InAlP2 (space group P-4m2) in which Zn replaces 3.12% of the Al atoms (3.4×10²⁰ cm⁻³), chemically ordered alloy, periodic neutral impurities, r2SCAN lattice of the undoped host / r2SCAN (remark: not checked against measurements) / change in Fermi level penetration into the valence band caused by the spin–orbit interaction (undoped host, rigid-band model, matched hole concentration) 0.024 eV
HfZrO4 (Pc, No. 7), complex of a Si substitutional on Hf and an O interstitial, polar orthorhombic phase, Hf and Zr in alternate (001) planes, charge -1, spin 1/2, about C1 symmetry, nucleus: O with 1 O at 1.98 Å, 1 Hf at 2.04 Å and 2 Zr at 2.16 to 2.20 Å, 1.98 Å from the atom with the most spin / DD-PBE0 on HSE06 geometries (remark: this charge is never the stable one) / ¹⁷O Fermi contact term -59.1 MHz / anisotropic part b of the ¹⁷O hyperfine interaction (A∥ = a_iso + 2b) -75.9 MHz / ¹⁷O NQCC -6.44 MHz / net unpaired spin inside the atomic Voronoi polyhedron 0.460 electrons
the reaction SiF4* → SiF3* + F* on Si/Ti-terminated C54-TiSi2(131) (axes a < b < c) / rev-vdW-DF2 (remark: this method missed its lab check; DFT didn't follow the whole path) / forward activation barrier from the adsorbed reactant 0.19 eV / transition-state energy relative to the gas-phase reactant -0.32 eV
RuSi (Pm-3m, No. 221), I at an interstitial site, ground-state site, kick-out geometry with I on the Si site, I neighbors: 8 Ru and 7 Si, matrix Si shifted off-lattice / r2SCAN (remark: rough, from a coarse k-mesh) / relaxation volume 38.4 Å^3
reaction Cu(hfac)(cod)* → Cu(cod)* + hfac* on Al-terminated θ-CuAl2(001) precovered with 15.9 Al per nm², 1.83 nm² cell, cod: 1,5-cyclooctadiene, hfac: hexafluoroacetylacetonate / optB88-vdW//rev-vdW-DF2 (remark: the same calculation in rev-vdW-DF2 missed its lab check on clean surfaces' barriers; the saddle has no imaginary mode on a rigid slab) / transition-state energy relative to the gas-phase reactant -3.06 eV
bare Si(001) slab with the (2×1) reconstruction, band of the symmetric stretch of H bonded to Ge and Si (one mode per cell) at the reacting site after the step Ge2H6(g) → Ge2H5* + H* (at neighbouring atoms of two dimers in one row (bare Si and bare Ge)), cell area 2.4 nm² / rev-vdW-DF2 (remark: not checked against measurements; the product may have lower forms) / infrared intensity per cell for polarization perpendicular to the surface 0.0 km/mol
amorphous GaZnO_x (Ga/Zn = 5/1), O atom (bonded to 3 Ga; 3.92 Å from the defect) at an O vacancy holding one H (charge -1; as H on metal; the missing O was bonded to 3 Ga and 1 Zn; nearest metals Ga at 1.6 Å, Ga at 1.7 Å, Ga at 2.3 Å, Zn at 2.6 Å and Ga at 3.4 Å) / r2SCAN (remark: not checked against measurements; a learned potential made the glass; metals trap two of the electrons; without the cell's charged background, about 0.2 eV higher per unit of positive charge; with the core hole its sign may differ) / O 1s binding energy shift in the initial-state approximation, relative to the O mean in the pristine film 0.21 eV / initial-state contribution to the O 1s binding energy shift, referenced to the same atom with no defect present -0.36 eV
product complex of the gas-phase protolysis Hf(N(CH3)2)4 + CH3CH(CH3)OH → Hf(CH3CH(CH3)O)(N(CH3)2)3 + HN(CH3)2, singlet state / ωB97X-D3(BJ) / hafnium–nitrogen distance for the bond that the reaction cleaves 2.49 Å / hafnium-nitrogen bond order from Mayer analysis for the bond that the reaction breaks 0.29 / hydrogen–oxygen distance for the bond that the reaction cleaves 2.82 Å / hydrogen-oxygen bond order from Mayer analysis for the bond that the reaction breaks 0.00 / r(Hf–O) for the bond made in the reaction 1.99 Å / bond order (Mayer) of the Hf–O bond formed on going from reactants to products 0.96
OH-terminated α-cristobalite SiO2(101) with 4.9 OH nm⁻² as single silanols, reaction O-WF5* + iPrOH → O-WF4(OiPr)* + HF (co-reactant's ligand exchange; following O-H* + WF6 → O-WF5* + HF; the grafted W is bonded to one O of the surface), 1.63 nm² supercell / HSE06-D3(BJ)//r2SCAN+rVV10 (remark: not checked against measurements) / adsorption energy E_ads of the reactant (negative = exothermic) -0.95 eV / final-state energy with the by-product desorbed, referenced to the isolated reactants -0.43 eV / E_rxn at the preferred site among those considered (non-interacting reactants to non-interacting products) -0.51 eV / reaction energy ΔE from non-interacting reactants to adsorbed products, desorption not included -0.66 eV / E_des of the gas-phase product 0.23 eV
entrance-channel complex of the gas-phase WH2Cl3 + SiH4 → WH3Cl2 + SiH3Cl exchange reaction, multiplicity: doublet / ωB97X-D3(BJ) (remark: a structure keeps a stray imaginary mode) / entropy relative to the separated reactants at 298 K and 1 bar -155.4 J/(mol K)
ZrSiO4 (I4_1/amd, No. 141), H at an interstitial site, total magnetic moment 1 μB for q = 0 and 0 μB for q = -1, metastable configuration at q = 0 / HSE06 (remark: one charge is never the lowest (negative U)) / offset ΔQ of the potential energy curve minima for charge states 0 and -1 2.60 amu^½ Å / maximum atomic displacement between charge states 0 and -1 0.64 Å
Pca2₁ Hf0.5Zr0.5O2 with 6.25% Er on cation sites, compensated by vacancies on 1.56% of O sites, (111)-oriented film at -2% epitaxial strain, biaxial, one Hf15Zr15Er2O63 special quasirandom structure, uniform switching through the Pbcm phase, oxygen ions passing through the cation planes / r2SCAN+rVV10 (remark: this method missed its lab check; real films switch at far lower fields) / intrinsic coercive field from the maximum slope of the switching path, forward 15.8 MV/cm / homogeneous-switching coercive field from the path's steepest slope, backward 14.4 MV/cm
wurtzite AlN (P63mc), Ge on Al's site next to O on N's site, charge -1, spin 1/2, about C1 symmetry, nucleus: Al with 1 O at 1.84 Å and 3 N at 1.90 to 1.96 Å, 2.77 Å from the atom with the most spin / DD-PBE0 on HSE06 geometries (remark: this charge is never the stable one) / net unpaired spin inside the atomic Voronoi polyhedron 0.118 electrons
the aqueous cleavage of the Ga-O bond of Ga(OH)2(H2O)-OIn(OH)2(H2O) (a cluster model of an oxide of In, Ga, Zn or Sn, such as IGZO or ITO) by H3PO4, 3 further explicit waters, etchant at 1 mol/L, a path on which the metal first binds the new group / r2SCAN-D4/SMD//B3LYP-D4 (remark: this method missed its lab check; the change with temperature is unreliable; the metal has fewer neighbors than in many solids, so may react far more easily than its film; the metal may hold too few waters; ωB97M-V's barriers on metals are below measured ones; forms with a further bridge, which can be much lower, were left out) / log10 of the Eyring rate constant per bond (s⁻¹) at 80 °C and 1 M etchant 6.5 / log10 of the Eyring rate constant per bond (s⁻¹) at 160 °C and 1 M etchant 7.8
a-Ga2O3, O atom (bonded to 3 Ga; 3.29 Å from the defect) at interstitial H (charge -1; as H on metal; nearest metals Ga at 1.6 Å, Ga at 1.8 Å, Ga at 3.3 Å, Ga at 3.3 Å and Ga at 3.4 Å) / r2SCAN (remark: not checked against measurements; a learned potential made the glass; usually not the lowest form at this charge; without the cell's charged background, about 0.2 eV higher per unit of positive charge; with the core hole its sign may differ) / O 1s binding energy shift in the initial-state approximation, relative to the O mean in the pristine film -0.33 eV / initial-state contribution to the O 1s binding energy shift, referenced to the same atom with no defect present -0.48 eV
CaF2 surface with (111) orientation, ligand transfer F* + TiCl4 → Cl* + TiFCl3, which hands Cl to a top Ca atom (originally bonded to 7 F), 1.52 nm² surface cell / rev-vdW-DF2//r2SCAN+rVV10 (remark: r2SCAN+rVV10 missed its lab check on barriers; a higher saddle may lie on the way; a more strongly bound state lies off this path) / highest overall barrier between any state and a later state, with the desorption step counted 0.81 eV